Simulation summary

When H2S/α-cristobalite SiO2(101) with 4.9 F nm⁻² (coverage 0.61 per nm², intact) is calculated with RPA+rSE@PBEsol//r²SCAN+rVV10 (remark: not checked against measurements), the adsorption energy (negative if bound) is -0.22 eV.
When HNMe2 adsorbed on fluorinated α-Al2O3(0001), with 15.3 bridging F per nm² (coverage 0.73 per nm², intact) is calculated with RPBE-D3//r²SCAN+rVV10 (remark: not checked against measurements), the adsorption energy (negative if bound) is -0.28 eV.
We ran rev-vdW-DF2 on CpH adsorbed on bare Cu(111) (coverage 1.14 per nm², intact) (remark: the same calculation in r2SCAN+rVV10 missed its lab check) and found that its adsorption energy (negative if bound) is -0.62 eV.
We ran optB88-vdW//rev-vdW-DF2 on CH3 adsorbed on the N/Ti-terminated TiN(100) surface (remark: the same calculation in rev-vdW-DF2 missed its lab check) and found that its adsorption energy E_ads (negative = bound) is -1.88 eV and its formation energy relative to CH4(g) and H2(g) is 0.53 eV.
When O2 on chlorinated monoclinic HfO2(-111) with 2.3 terminal and 6.9 bridging Cl per nm² (coverage 0.76 per nm², intact) is calculated with rev-vdW-DF2//r²SCAN+rVV10 (remark: not checked against measurements), the adsorption energy (negative if bound) is -0.10 eV.
We ran vdW-DF2 on HfF4 over a complete fcc-hollow H adlayer on Co(0001) (coverage 1.19 per nm², intact) (remark: not checked against measurements) and found that its adsorption energy (negative if bound) is -0.31 eV.
When C2H5SH adsorbed on bare Ir(111) (coverage 0.98 per nm², intact) is calculated with vdW-DF2 (remark: the same calculation in r2SCAN+rVV10 missed its lab check), the adsorption energy (negative if bound) is -1.01 eV.
We ran r²SCAN+rVV10 on C2H6 adsorbed on the bare (111) facet of Ni (coverage 1.20 per nm², intact) (remark: this method missed its lab check) and found that its adsorption energy (negative if bound) is -0.31 eV.
When ScCp3 adsorbed on Sc/Si-terminated ScSi(010) (axes c < a < b) is calculated with optB88-vdW//rev-vdW-DF2 (remark: the same calculation in rev-vdW-DF2 missed its lab check), the adsorption energy E_ads (negative = bound) is -1.71 eV and the reaction energy of formation from solid scandium, gaseous CH4 and gaseous H2 is 12.79 eV.
When HF adsorbed on a free monolayer of MoSe2 (coverage 0.66 per nm², intact) is calculated with rev-vdW-DF2//r²SCAN+rVV10 (remark: not checked against measurements), the adsorption energy (negative if bound) is -0.14 eV.
We ran HSE06-D3//r²SCAN+rVV10 on 1,2,4-triazole adsorbed on Si(100)-(2×1), with one OH and one H on each dimer, and every OH on the same side of the row (coverage 0.85 per nm², intact) (remark: not checked against measurements) and found that its adsorption energy (negative if bound) is -0.88 eV.
We ran rev-vdW-DF2 on H2O adsorbed on Mo/Si-terminated tetragonal MoSi2(110) (remark: this method missed its lab check) and found that its adsorption energy E_ads (negative = bound) is -0.72 eV.
We ran r²SCAN+rVV10 on C2H4 adsorbed on hydroxylated monoclinic ZrO2(-111), with 4.5 bridging OH per nm² (coverage 0.75 per nm², intact) (remark: not checked against measurements) and found that its adsorption energy (negative if bound) is -0.56 eV.
When adsorbed TiCl4 on Si–Ti-terminated C54-TiSi2(131) (lattice constants ordered a < b < c) is calculated with r²SCAN+rVV10//rev-vdW-DF2 (remark: the same calculation in rev-vdW-DF2 missed its lab check), the adsorption energy E_ads (negative = bound) is -3.49 eV and the reaction energy of formation from solid titanium, gaseous HCl and gaseous H2 is -8.54 eV.
When P(CH3)3 adsorbed on Al-terminated θ-CuAl2(001) precovered with 10.9 Al per nm² (1.46 nm² cell) is calculated with r²SCAN+rVV10//rev-vdW-DF2 (remark: the same calculation in rev-vdW-DF2 missed its lab check on clean surfaces), the adsorption energy E_ads (negative = bound) is -1.37 eV and the shift in adsorption energy vs. the clean surface (positive if weaker) is -0.05 eV.
When RuCp2 adsorbed on GaN(0001), with OH on three in four of the top Ga atoms and H2O on the rest (coverage 0.95 per nm², intact) is calculated with r²SCAN+rVV10 (remark: not checked against measurements; the slab has an unscreened polarization field; the surface is metastable, as it has a lower form), the adsorption energy (negative if bound) is -0.58 eV.
When Mo(110) with adsorbed BH2F is calculated with optB88-vdW//rev-vdW-DF2 (remark: the same calculation in rev-vdW-DF2 missed its lab check), the adsorption energy E_ads (negative = bound) is -1.94 eV and the E_form (ref. BH3(g), HF(g), H2(g)) is -3.39 eV.
When OH/H/Si0.5Ge0.5(100)-(2×1) with 1 ML H, i.e. one H per surface dimer atom (coverage 0.82 per nm², intact) is calculated with RPBE-D3//r²SCAN+rVV10 (remark: not checked against measurements; one random arrangement of the alloy; a bond of the surface opens), the adsorption energy (negative if bound) is -2.69 eV.
We ran r²SCAN+rVV10 on pyridine adsorbed on fluorinated bixbyite In2O3(111), with 3.4 bridging F per nm² (coverage 0.56 per nm², intact) (remark: not checked against measurements) and found that its adsorption energy (negative if bound) is -1.51 eV.
When H2O adsorbate on (2×1)-reconstructed diamond(100) terminated by one H per surface dimer atom (coverage 0.99 per nm², intact) is calculated with r²SCAN+rVV10 (remark: not checked against measurements), the adsorption energy (negative if bound) is -0.15 eV.
When AlH3(N(CH3)3) adsorbed on Al-terminated γ-TiAl(110) is calculated with optB88-vdW//rev-vdW-DF2 (remark: the same calculation in rev-vdW-DF2 missed its lab check), the adsorption energy E_ads (negative = bound) is -1.82 eV and the formation energy w.r.t. Al(s) + CH4(g) + NH3(g) + H2(g) is 0.57 eV.
When H2 adsorbed on (10-15)-oriented ruthenium after prior adsorption of 2.4 C₅H₅ groups per nm² (1.69 nm² cell) is calculated with RPBE//rev-vdW-DF2 (remark: the same calculation in rev-vdW-DF2 missed its lab check on clean surfaces; the search may have missed a lower arrangement of the layer), the adsorption energy E_ads (negative = bound) is -0.23 eV.
When NO adsorbate on non-crystalline InGaZnO4 with an areal density of 6.9 OH groups per nm² (coverage 0.86 per nm², intact) is calculated with HSE06-D3//r²SCAN+rVV10 (remark: not checked against measurements; one small patch, and a learned potential made the glass; the surface is metastable, as it has a lower form), the adsorption energy (negative if bound) is -0.25 eV.
We ran rev-vdW-DF2//r²SCAN+rVV10 on AlMe3 adsorbed on AlN(10-10), with one OH on each top Al and one H on each top N (coverage 1.08 per nm², intact) (remark: not checked against measurements; counts from the monomer, though the vapour can be largely dimers; the surface is metastable, as it has a lower form) and found that its adsorption energy (negative if bound) is -1.22 eV.